r2SCAN meta-GGA predicts that a GeTe2(0 0 1) slab in C2/c, monoclinic (17.2-Å-thick slab) has a mean nearest-neighbour distance of 2.605 Å, a height difference between the highest and lowest nuclei in the film of 15.37 Å and a minimum interatomic distance of 2.576 Å.
MACE-MPA-0 (machine-learned potential) gives Ge2SSe in P21/c (remark: doubtful: it includes the strain energy of another functional's geometry) a heat of formation of -0.24 eV atom⁻¹.
r2SCAN+SOC gives Hf3ZrV4C6N2 in Pm, monoclinic (remark: doubtful: it includes the strain energy of another functional's geometry) an E_mix (ref. Hf2V2C3N and Zr2V2C3N, both R-3m) of 0.269 meV atom⁻¹.
DFT-LDA predicts that a (100) film of La2NBi (about 7 Å thick) has a DOS within ~0.2 eV of EF of 0.357 states/eV per atom.
DFT (PBEsol) gives a neutral C vacancy in Zr3CN in R3m (35-atom cell) (remark: doubtful: the average over energy may be far from the value at the Fermi level itself, and can even change the other way) a DOS within ~0.4 eV of EF of 0.612 states/eV per atom.
rMS-RPBEl predicts that Nb replacing Sn (Nb_Sn) in D019 Ti3Sn (1-in-6 replacement) has a DOS within ~0.4 eV of EF of 1.160 states/eV per atom.
HSE06 hybrid DFT predicts that BeZn3S2Se2 in R3m, rhombohedral has a calculated Eg of 2.87 eV.
HSE06 hybrid DFT gives Pd replacing Ag (Pd_Ag) (8-fold site) in SrAg4Zn in P-6m2, hexagonal (1-in-24 replacement) a DOS within ~0.4 eV of EF of 0.359 states/eV per atom.
DFT-LDA predicts that Bi4Si3O12 in I-43d (remark: doubtful: it includes the strain energy of another functional's geometry) has a heat of formation of -2.36 eV atom⁻¹.
PBEsol+SOC gives a neutral Ga vacancy (site 2 of 4) in Ga4Al2P5As in P3m1 (36-atom cell) a maximum local spin moment of 0.248 μB and a maximum on-site orbital magnetic moment (absolute value) of 0.000 μB.
r2SCAN+rVV10 gives Cl replacing O (Cl_O) in NiC4N2H8O4 in C2/m, monoclinic (1-in-8 replacement) a lattice parameter along the a axis of 7.491 Å, a b-axis length of 8.530 Å, a c lattice constant of 5.476 Å, a mean shortest interatomic distance from the doping site of 1.792 Å and a volume change per atom of 6.096 %.
HSE06 hybrid DFT gives Li replacing Zn (Li_Zn) in PbZn3S4 in P-43m, cubic (1-in-12 replacement) a calculated widest DOS gap near the Fermi level EF of 1.695 eV and a calculated occupied-unoccupied gap of 0.000 eV.
r2SCAN meta-GGA predicts that a neutral Mg antisite on the Sc site (Mg_Sc) (14-fold site) in MgSc3Au2 in P4/mmm, tetragonal (54 atoms per supercell) has a DOS within ~0.4 eV of EF of 0.761 states/eV per atom.
DFT (PBEsol) predicts that Ti3TaSn2 in P-3m1 (remark: without LO-TO splitting) has a highest Γ-point phonon frequency of 275 cm⁻¹.
r2SCAN meta-GGA predicts that the neutral Ba self-interstitial (Ba_i) in Ba2IrPt3Ge4 in P-4m2, tetragonal (30 atoms per supercell) has a max. displacement of host atoms of 1.119 Å.
M06-2X predicts that CdHg4S4Se in Imm2, orthorhombic has a calculated Eg of 2.69 eV.
DFT (PBEsol) gives In2GeTe in I-42d, tetragonal a K0 of 42 GPa.
DFT-LDA gives the (010) surface of Ca6S5 in C2/m (17.9 Å film) (remark: doubtful: it includes the strain energy of another functional's geometry) a surface energy per unit area of 1.08 J m-2.
WC predicts that the (100) surface of VGe2 in I4/mmm (6.5 Å film) has an electron work function of 4.36 eV.
DFT (PBEsol) gives Sr2IrAuIn4 in Amm2, orthorhombic a DOS within ~0.2 eV of EF of 0.498 states/eV per atom, a VRH shear modulus G of 28.31 GPa, a VRH Young's modulus of 73.13 GPa, a VRH Poisson's ratio of 0.291, an isotropic aggregate VP of 3.308 km/s and an aggregate shear-wave velocity VS of 1.795 km/s.
HSE06 hybrid DFT predicts that a ZnMoF6(11-20) slab in R-3, rhombohedral (7.8-Å-thick slab) has a net magnetic moment μ of 0.25 μ_B/atom.
HISS gives a Cs2SrZn2S4(1 1 0) slab in C2/m, monoclinic (11.8-Å-thick slab) a calculated direct gap Eg,dir of 3.950 eV.
DFT-LDA predicts that a (10-10) thin film of TiCr2 (≈8 Å thick, Cr → Fe substitution at the outermost Cr sites) has a DOS within ~0.2 eV of EF of 1.221 states/eV per atom and a maximum local spin moment of 0.000 μB.
HSE06 hybrid DFT predicts that Ru4Rh3 in P63/m, hexagonal (remark: doubtful: it includes the strain energy of another functional's geometry) has a heat of formation of 0.02 eV atom⁻¹.
MACE-MPA-0 (machine-learned potential) gives CuNi3Al6 in Amm2 (remark: doubtful: the cell and its end members may not have kept one structure) an E_mix (ref. Ni2Al3 and Cu2Al3, both I4/mmm) of 13.04 meV atom⁻¹.
DFT (PBEsol) predicts that the (110) surface of NpTe in Fm-3m (10.8 Å film) has a surface energy per unit area of 1.03 J m-2.
HISS gives a neutral vacancy on the Zn sublattice (V_Zn) (site 1 of 3) in Mg3CdZn3O7 in Cm, monoclinic (28 atoms per supercell) (remark: doubtful) a calculated widest DOS gap near the Fermi level EF of 1.451 eV.
r2SCAN+D3(BJ) gives a RbLuO2(11-20) slab in P63/mmc, hexagonal (8.5-Å-thick slab) a VBM depth below vacuum of 2.99 eV.
r2SCAN meta-GGA predicts that a SrPdTe(11-20) slab in P-6m2, hexagonal (6.9-Å-thick slab) has a VBM depth below vacuum of 4.00 eV.
HSE06 hybrid DFT predicts that CrNi5P in P4/mmm (remark: doubtful: the cells may be in different spin or electronic states, so their differences needn't come from the stated change) has a maximum local spin moment of 3.379 μB.
DFT (PBEsol) predicts that a rocksalt PbPo(1 1 0) slab (13.9-Å-thick slab) has a VBM depth below vacuum of 4.55 eV.
SCAN+rVV10 predicts that Mo3Co5 in Cmmm, orthorhombic has a DOS within ~0.4 eV of EF of 0.937 states/eV per atom.